DFT results

rev-vdW-DF2 gives the band of the Mo-Si stretch of Si bonded to Mo and three Si (mixed with the motion of the slab's own bonds; one mode per cell) at the reacting site after the step Si-H* + Mo(NtBu)2(NMe2)2 → Si-Mo(NtBu)2(NMe2)* + HNMe2 on Si(100)-(2×1), with one H on each dimer atom (1.2 nm² cell) (remark: the product may have lower forms) an average bond length for the stretching mode of 2.624 Å. LAK on r2SCAN geometries predicts that an O atom (bonded to 3 In and 1 Zn; 3.05 Å from the defect) at interstitial H (charge -1; as a hydroxyl; nearest metals Zn at 2.6 Å, Zn at 2.6 Å, In at 2.6 Å, In at 2.6 Å and Ga at 2.7 Å) in amorphous phase of In-Ga-Zn-O with 5:1:3 cation stoichiometry (remark: such values missed their lab check; a learned potential made the glass; metals trap two of the electrons, and in HSE06 such forms are almost never as stable as charge +1; includes a lasting rearrangement of the glass) has a ¹⁷O NMR quadrupolar coupling parameter C_Q of -1.96 MHz. HSE06 gives carbon in place of silicon close to where SiO2 meets the polar surfaces of the 4H polytype of SiC (4H-SiC(000-1)/a-SiO2, C face, interface 2, 2.3 Å into a-SiO2, site coordinated by 4 O) (remark: one site in one model; a metastable level; includes a wider rearrangement of the stack; involves a charge that breaks a bond of the interface's own; not converged with the cell's size; this method missed its lab check) an E(0/-1) − EV in terms of the 4H-SiC valence band edge of 2.96 eV, a 0/-1 defect level measured down from the conduction-band bottom of 4H-SiC of 0.18 eV, an ε(0/-1) − E_VBM, a-SiO2 of 5.22 eV, an E_CBM(a-SiO2) − ε(0/-1) of 2.25 eV, an E(-1/-2) − EV in terms of the 4H-SiC valence band edge of 2.49 eV and a -1/-2 defect level measured down from the conduction-band bottom of 4H-SiC of 0.65 eV. HSE06 at r2SCAN's lattice gives a P–F defect pair (P_Si–F_i) in 4H-SiC (4H polytype, charge 0, Cs symmetry, local vibrational mode: the 2nd highest of 2 found about its light atoms, mostly of atoms other than the defect's P and F, in a phonon gap) (remark: its lab check passed, but had no case like this; further local modes may be missing) a harmonic vibrational frequency of 683 cm-1. RPBE//rev-vdW-DF2 gives the reaction SiH3CH3* → CH3* + SiH3* on Si-terminated TaSi2(10-12) precovered with 7.9 Br per nm² (1.53 nm² cell) (remark: the layer has a lower arrangement that the search missed; the surface itself rearranges; the layer rearranges into a higher form than its reference, and a lower one may exist; may include a further rebuilding of the surface) a transition-state energy referenced to the vapor-phase reactant of 5.05 eV. PBEsol gives the band of the bend of OH bonded to two Hf (the 2nd highest in wavenumber of 3 such; 3 modes per cell) at the reacting site after the step O-H* + O-MoO2Cl* → (O)2MoO2* + HCl (earlier: MoO2Cl2 binds at O-H and loses Cl as HCl) on hydroxylated monoclinic HfO2(001) (bridging OH density 7.6 nm⁻²) (computational cell 1.1 nm² in area) (remark: not checked against measurements; the product may have lower forms) an infrared intensity per cell for polarization perpendicular to the surface of 56 km/mol. r2SCAN+rVV10 on rev-vdW-DF2 geometries predicts that an ordered monolayer of the phosphonic acid C6H2F5O3P (R-PO(OH)2 → RPO3H* + ½ H2, R = pentafluorophenyl) on adsorbate-free Ta(110) surface (areal density 4.35 nm⁻², 2-molecule supercell) (remark: this kind of calculation missed its lab check; such changes were mostly too negative) has a WF shift vs. uncoated substrate of -1.45 eV. harmonic transition-state theory on RPBE//rev-vdW-DF2 predicts that SiH3N(CH3)2* scission to SiH2N(CH3)2* + H* over Ni-terminated δ-phase Ni2Si (100) (lattice axes b < a < c) carrying 3.8 preadsorbed N(CH3)2 per nm² (slab area 1.05 × 10⁻¹⁴ cm² per cell) (remark: the surface itself rearranges; the layer rearranges into a higher form than its reference, and a lower one may exist; may be too fast, as any rise to the separated fragments isn't counted; the reactant is unbound in this method, so this means little) has a log10 k_fwd (s⁻¹) at 200 °C of 12.9, a log10 k_fwd (s⁻¹) at 300 °C of 13.0 and a log10 k_fwd (s⁻¹) at 400 °C of 13.0. optB86b-vdW on r2SCAN geometries predicts that vacancy-assisted Os migration in ZrN (space group Fm-3m) (substitutional on the N site, paired with V_N) (remark: not checked against measurements; activation energies built on it missed their lab check) has a 3D migration barrier of 3.21 eV and an E_saddle,max (solute hops) − E_min (solute–vacancy pair) of 1.99 eV. r²SCAN gives an O atom (bonded to 1 In, 2 Ga and 1 Zn; 3.18 Å from the defect) at interstitial H (charge -1; as a hydroxyl; nearest metals Zn at 2.5 Å, Zn at 2.5 Å, In at 2.7 Å, Ga at 2.7 Å and Zn at 3.2 Å) in amorphous In-Ga-Zn oxide (In:Ga:Zn = 2:1:3) (remark: not checked against measurements; a learned potential made the glass; it may ionize in a larger cell; metals trap two of the electrons, and in HSE06 such forms are almost never as stable as charge +1; without the cell's charged background, about 0.2 eV higher per unit of positive charge; with the core hole its sign may differ) an initial-state O 1s core-level binding energy shift relative to the O average in the defect-free film of 0.07 eV and a ΔEB(O 1s, initial state) with respect to the same site in the defect-free cell of -0.23 eV. BEEF-vdW on rev-vdW-DF2 geometries predicts that an ordered monolayer of the phosphonic acid C10H6F17O3P (R-PO(OH)2 → RPO3H* + ½ H2, R = 1H,1H,2H,2H-perfluorodecyl) on bare Ti(0001) (2.25 molecules per nm², 1 per cell) (remark: not checked against measurements; r2SCAN+rVV10's magnetism here may be an artefact; without spin, though the layer may be magnetic) has a SAM formation energy per molecule vs the unfunctionalized surface and gas-phase precursor (negative if exothermic) of -4.49 eV. HSE06 on r2SCAN geometries predicts that SiC (polytype 3C, space group F-43m, dopant In, C-site dopant occupancy 3.7%, concentration 1.8×10²¹ cm⁻³) (periodic dopants in the neutral charge state, lattice vectors of the r2SCAN-relaxed undoped host, spin-orbit effects omitted) (remark: not checked against measurements; dopant states pin the Fermi level, so the carrier count is an estimate) has a calculated mean energy of the lowest majority-spin In p level in the gap (above the valence band edge) of 0.660 eV, a calculated bottom of the lowest majority-spin In p level in the gap (above the valence band edge) of 0.610 eV and a calculated top of the lowest majority-spin In p level in the gap (above the valence band edge) of 0.69 eV.